Calculated properties

Q: What does SevenNet-0+D3(BJ) (machine-learned potential) give for a neutral O-site vacancy (next to 1 Ga and 3 In) in InGaZnO4 (space group #160) (28-atom cell, chemical potentials of the pure elements)?
A: The formation energy is 4.84 eV.

Task: estimate the r2SCAN result for a neutral W-on-Nb antisite in NbWMo (space group P3m1) (27-atom cell, from the pure elements).
Answer: formation energy 0.14 eV